{"compound": "Mn₂CrSi", "space_group": "No. 225", "method": "r2SCAN meta-GGA", "average on-site plus induced spin moment μs per Mn [Bohr magnetons]": 3.49, "average on-site plus induced spin moment μs per Cr [Bohr magnetons]": 3.1}
{"compound": "C₁₂H₁₂MnN₁₀O₂", "space_group": "No. 14", "method": "r²SCAN+rVV10", "average on-site plus induced spin moment μs per Mn [Bohr magnetons]": 5}
{"compound": "Rb₂MnSc₂Se₆", "space_group": "No. 12", "method": "r²SCAN+rVV10", "average on-site plus induced spin moment μs per Mn [Bohr magnetons]": 3}
{"compound": "TaCoNi₄", "space_group": "No. 191", "method": "r2SCAN meta-GGA", "average on-site plus induced spin moment μs per Co [Bohr magnetons]": 1.22}